Calculated properties

rev-vdW-DF2//r²SCAN+rVV10 run on hydroxylated α-Al2O3 (0001) with a bridging OH density of 15.3 nm⁻², reaction O-H* + TaF5 → O-TaF4* + HF (first ligand exchange), slab area 1.37 nm² per cell (remark: not checked against measurements; includes a rearrangement of the surface) finished: adsorption energy before reaction (negative if bound) = -1.76 eV
r²SCAN+rVV10 run on Si(110) surface with its remaining dangling bonds terminated by H, reaction Ge2H6(g) → GeH3* + GeH3* (dissociative adsorption) at two top atoms that face each other across a trough (bare Si and bare Si), periodic surface cell, 1.25 nm² (remark: not checked against measurements) finished: adsorption energy before reaction (negative if bound) = -0.31 eV, reaction energy (from the separated reactants to the product) = -2.35 eV